CdPbSSe (R3m, rhombohedral) was studied in r2SCAN, where its formation energy equals -0.60 eV/atom. K2TlInBr4 (P2/m, monoclinic) was studied in MACE-MPA-0 (machine-learned potential) (remark: without LO-TO splitting), where its highest zone-center phonon equals 110 cm-1.